Computed values

formula & symmetry & method & enthalpy of mixing ΔH$_{mix}$ from the Cm end members Nb$_2$AsP and Ta$_2$AsP [meV atom⁻¹] \\
\hline
monoclinic TaNbAsP & Cm, no. 8 & r2SCAN+rVV10 & 0.975 \\